DFT results

beta-NaFeO2-type CdGeN$_2$ | an optimally tuned hybrid (PBE-based, with a spin-orbit correction) | min. direct gap minus E$_g$ (optimally tuned hybrid DFT) 0.00 eV
GeSiO4 (P3121) | an optimally tuned hybrid (PBE-based, with a spin-orbit correction) | min. direct gap minus E$_g$ (optimally tuned hybrid DFT) 0.11 eV
V$_2$Tl$_4$O$_7$ (P-3m1) | an optimally tuned hybrid (PBE-based, with a spin-orbit correction) | min. direct gap minus E$_g$ (optimally tuned hybrid DFT) 0.02 eV
Al$_2$Zn$_3$Te$_6$ (C2) | an optimally tuned hybrid (PBE-based, with a spin-orbit correction) | min. direct gap minus E$_g$ (optimally tuned hybrid DFT) 0.10 eV
Ga$_2$Ca$_3$Ge$_4$O$_{14}$ (C2) | an optimally tuned hybrid (PBE-based, with a spin-orbit correction) | min. direct gap minus E$_g$ (optimally tuned hybrid DFT) 0.00 eV
ordered Sr$_{0.8}$Ca$_{0.2}$O (C2/m) | an optimally tuned hybrid (PBE-based, with a spin-orbit correction) | min. direct gap minus E$_g$ (optimally tuned hybrid DFT) 0.13 eV
Cd$_2$Mg$_2$Te$_3$Se (C2) | an optimally tuned hybrid (PBE-based, with a spin-orbit correction) | min. direct gap minus E$_g$ (optimally tuned hybrid DFT) 0.00 eV
scheelite-type MoSrO$_4$ (I4$_1$/a) | an optimally tuned hybrid (PBE-based, with a spin-orbit correction) | min. direct gap minus E$_g$ (optimally tuned hybrid DFT) 0.00 eV
PaSbO$_5$ (Pmma) | an optimally tuned hybrid (PBE-based, with a spin-orbit correction) | min. direct gap minus E$_g$ (optimally tuned hybrid DFT) 0.50 eV
Zn$_3$As$_2$O$_8$ (P2$_1$/c) | an optimally tuned hybrid (PBE-based, with a spin-orbit correction) | min. direct gap minus E$_g$ (optimally tuned hybrid DFT) 0.16 eV
ZnLa$_2$BaO$_5$ (I4/mcm) | an optimally tuned hybrid (PBE-based, with a spin-orbit correction) | min. direct gap minus E$_g$ (optimally tuned hybrid DFT) 0.33 eV
cubic GaAs | an optimally tuned hybrid (PBE-based, with a spin-orbit correction) | min. direct gap minus E$_g$ (optimally tuned hybrid DFT) 0.00 eV
AlInTe$_3$ (Cc) | an optimally tuned hybrid (PBE-based, with a spin-orbit correction) | min. direct gap minus E$_g$ (optimally tuned hybrid DFT) 0.22 eV
Sr$_4$LiB$_3$N$_6$ (Im-3m) | an optimally tuned hybrid (PBE-based, with a spin-orbit correction) | min. direct gap minus E$_g$ (optimally tuned hybrid DFT) 0.99 eV
Mg$_4$Bi$_2$O$_9$ (P-3c1) | an optimally tuned hybrid (PBE-based, with a spin-orbit correction) | min. direct gap minus E$_g$ (optimally tuned hybrid DFT) 0.00 eV
GaMg$_2$AgSe$_4$ (I-42m) | an optimally tuned hybrid (PBE-based, with a spin-orbit correction) | min. direct gap minus E$_g$ (optimally tuned hybrid DFT) 0.00 eV